Compound & Symmetry & System & Theory & Remark & Result \\
\hline
baddeleyite-type hafnia & - & Sr$_\text{Hf}$-Si$_\text{Hf}$ pair, charge -2, atom: Si with 4 O at 1.62 to 1.71 Å, part of the defect & PBEsol ΔSCF on r2SCAN geometries & such values missed their lab check; the frozen core may make Si's shifts 10 to 20% too large & Si 2p XPS chemical shift vs. Si on the Hf site (q = 0) -0.64 eV \\
3C-silicon carbide & F-43m & Si$_\text{i}$, μ$_{tot}$(q = +4) = 0 μB, μ$_{tot}$(q = +3) = 1 μB & DD-r2SCAN & such values missed their lab check & E$_{em}$^vert (e⁻ capture, initial q = +4) 0.81 eV; vertical excitation energy from the defect level to the CBM, initial charge state +3 1.12 eV; vertical photoluminescence energy for hole capture at charge +3 1.48 eV; E$_{opt}$ (vertical), hole photoionization to the valence band from charge +4 1.79 eV \\
gas-phase silylation MoH2(EtCp)2 + SiH4 → MoH2(EtCp)(SiH3) + EtCpH & - & EtCpH: 1-ethylcyclopentadiene & ωB97M-V//ωB97X-D3(BJ) & not checked against measurements; an atom bridges the metal and another atom in the product & enthalpy change of the reaction at 298 K 252.5 kJ/mol; reaction free energy ΔG at 100 °C and 1 bar 222.5 kJ/mol; reaction free energy ΔG at 200 °C and 1 bar 214.2 kJ/mol; reaction free energy ΔG at 300 °C and 1 bar 205.8 kJ/mol; reaction free energy ΔG at 400 °C and 1 bar 197.3 kJ/mol \\
vacant Al site near the interface of SiO$_{2}$ on both polar faces of Al$_{0.25}$Ga$_{0.75}$N & - & distance into Al$_{0.25}$Ga$_{0.75}$N from interface 1 of 5.9 Å, interface 1 being the metal-polar (0001) face of Al$_{0.25}$Ga$_{0.75}$N against SiO$_{2}$, neighbours 4 N & HISS & one site in one model; a metastable level in HSE06; the defect moves or rebonds away from this site; not converged with the cell's size; a broken-symmetry spin state; the same calculation in HSE06 missed its lab check & (+2/+1) charge transition level above the VBM of Al$_{0.25}$Ga$_{0.75}$N 1.13 eV \\
H$_{3}$PO$_{4}$-mediated Hf–O bond scission in the HfO$_{2}$ model cluster Hf(OH)$_{3}$-OHf(OH)$_{3}$ in water & - & no additional explicit waters, 1 M etchant, path with the incoming group binding the metal first & ωB97M-V/C-PCM//B3LYP-D4 & this method missed its lab check; the change with temperature is unreliable; the metal has fewer neighbors than in many solids, so may react far more easily than its film; the metal may hold too few waters; ωB97M-V's barriers on metals are below measured ones; forms with a further bridge, which can be much lower, were left out & log10 of the Eyring rate constant per bond (s⁻¹) at 80 °C and 1 M etchant 0.5; log10 of the Eyring rate constant per bond (s⁻¹) at 160 °C and 1 M etchant 2.8 \\
gaseous BH2(tBu) & - & name: (tert-butyl)borane & binary-encounter-Bethe (BEB) theory on G0W0 levels//ωB97X-D3(BJ) & not checked against measurements & total electron ionization cross section at 12 eV 0.181 Å²; total electron ionization cross section at 15 eV 1.53 Å²; total electron ionization cross section at 20 eV 4.97 Å²; total electron ionization cross section at 30 eV 9.96 Å²; total electron ionization cross section at 50 eV 13.8 Å²; total electron ionization cross section at 70 eV 14.5 Å² \\
amorphous In-Ga-Zn-O (In:Ga:Zn = 2:1:3) & - & O atom (bonded to 4 Zn at 1.97 to 2.10 Å), defect-free quenched configuration #3 & HSE06 on r2SCAN geometries & such values missed their lab check; a learned potential made the glass & nuclear quadrupole coupling constant C_Q of ¹⁷O 2.58 MHz \\
reaction MoH2Cp2(g) + 2 SiH4(g) → MoSi2(s) + 10/3 C2H2(g) + 10/3 CH4(g) & - & - & r2SCAN+rVV10//rev-vdW-DF2 & this method missed its lab check, putting depositions too far uphill & electronic reaction energy ΔE$_{r}$ 1.35 eV; free energy change of the reaction at 200 °C, 1 bar of each gas -1.10 eV; free energy change of the reaction at 300 °C, 1 bar of each gas -1.67 eV; free energy change of the reaction at 400 °C, 1 bar of each gas -2.25 eV \\
amorphous In-Ga-Zn oxide (In:Ga:Zn = 3:2:1) & - & In atom (bonded to 6 O; 3.69 Å from the defect) at an O vacancy (charge 0; the missing O was bonded to 2 In, 1 Ga and 1 Zn; nearest metals In at 1.7 Å, Ga at 1.8 Å, Zn at 2.2 Å, In at 2.4 Å and In at 3.4 Å) & LAK on r2SCAN geometries & such values missed their lab check, which had only other elements; a learned potential made the glass & ¹¹⁵In NQCC (C_Q) 265 MHz \\
interstitial O near the a-ZrO$_{2}$/a-Al$_{2}$O$_{3}$ interface & - & z = 2.7 Å into a-ZrO$_{2}$ (z = 0 at interface 1), bonding neighbors: q = +2, 1 Al + 1 O, and q = -2, 3 Al & HISS & one site in one model; includes a wider rearrangement of the stack; the defect moves or rebonds away from this site; its depth differs with its charge; the same calculation in HSE06 missed its lab check & spacing of the (q/q−1) and (q+1/q) charge transition levels, U_eff = ε(q/q−1) − ε(q+1/q), at q = +1 0.74 eV \\
OsSi (osmium monosilicide) & Pm-3m & free-standing [100] NW (diameter 0.81 nm), 12-atom Os$_{6}$Si$_{6}$ repeat unit & PBEsol on rescaled r2SCAN geometries & not checked against measurements & formation energy per atom relative to the parent bulk crystal at 0 K 1.061 eV atom⁻¹; excess energy normalized by the nominal surface area at 0 K 2.72 J/m^2 \\
Al(N(CH$_{3}$)$_{2}$)I2 on an Al-terminated D0₂₃-ZrAl$_{3}$(110) slab & - & - & rev-vdW-DF2 & some starts fell apart, so it may be short-lived & shortest Al(adsorbate)–Al(surface) bond length 2.75 Å; shortest Al-Zr distance (adsorbate Al, surface Zr) 2.85 Å; shortest N-Al distance (adsorbate N, surface Al) 2.02 Å; shortest I-Al distance (adsorbate I, surface Al) 3.00 Å; Al–N bond length in the adsorbate 2.00 Å; C–N bond length in the adsorbate 1.48 Å \\
aqueous oxidation of the Si-P bond of Si(OH)3-PH2 (a cluster model of phosphorus-doped silicon) by HO2⁻ & - & multistep oxidation in 1 M etchant with 3 extra explicit solvent waters & LC-ωPBE-D3(BJ)/SMD//B3LYP-D4 & this method missed its lab check & activation free energy at 25 °C (largest rise from the reactants or any earlier minimum) 83.2 kJ/mol; log10 of the Eyring rate constant per bond (s⁻¹) at 25 °C and 1 M etchant -1.8 \\
GaP (gallium phosphide) & F-43m & Ga PKA, E$_{PKA}$ = 9.95 eV, single run, coordination 4 P, 144-atom box, 0 K, recoil angle ≈3° to [-1-1-1] and 68° to a PKA-to-neighbor bond vector, impact parameter b = 2.1 Å for P 4.0 Å ahead & r2SCAN molecular dynamics & - & PKA displacement magnitude Δr(t = 58.98 fs) 2.49 Å; PKA displacement magnitude Δr(t = 87.47 fs) 3.10 Å; PKA displacement magnitude Δr(t = 129.21 fs) 3.57 Å; PKA displacement magnitude Δr(t = 197.04 fs) 3.90 Å; PKA displacement magnitude Δr(t = 290.95 fs) 4.20 Å; PKA displacement magnitude Δr(t = 437.05 fs) 4.77 Å \\
bare Ru(0001) & - & C atom (bonded to 2 H and 2 C; one of 2 alike) of intact adsorbed (benzene)(1,3-cyclohexadiene)ruthenium, coverage 0.99 per nm² & PBEsol ΔSCF on r2SCAN+rVV10 geometries & not checked against measurements; partly dissociated, with a bond stretched by over 18%; the hole is probably overscreened in this small cell; a charge-transfer final state, so the main line may lie higher & core-level C 1s binding-energy shift (relative to C bonded to 2 H and 2 C in gaseous Ru(C6H6)(chd), after adding the adsorbate-free surface's work function) 0.33 eV \\
β-Si3N4 & P63/m & Si on N's site next to interstitial H, on the N site with 3 Si neighbours at a mean 1.74 Å, net spin 0 μB at charge 0 and 1 μB at charge -1 & r2SCAN meta-GGA & one charge is never the lowest (negative U); this method missed its lab check & trap level E$_{t}$ − E$_{v}$ (0/-1) 4.26 eV; trap depth E$_{c}$ − E$_{t}$ (0/-1) 0.73 eV \\